DFT results

crystal, case, functional, remark, result
baddeleyite (ZrO2), "point defect Ag_Zr, net spin 1 μB at charge +2 and 0 μB at charge +1, in a metastable form at charge +1", HISS, "the same atoms are lower as another defect; the host also self-traps holes; such barriers missed their lab check, and real ones can be far lower", "classical barrier to hole trapping by the defect in charge state +1, from configuration-coordinate curves 0.04 eV; Marcus activation energy for hole capture by the defect in charge state +1 0.04 eV"
cubic zinc-blende AlN with 8.33% of the cations substituted by Li and 16.7% by Hf, "stress-free, one quasi-random Al36Hf8Li4N48 cell", HSE06 on r2SCAN+rVV10 geometries, not checked against measurements, "highest occupied level relative to that of the wurtzite phase, aligned at the anions 0.44 eV; shift of the conduction band minimum from its wurtzite-phase value, referenced to the anions -0.67 eV"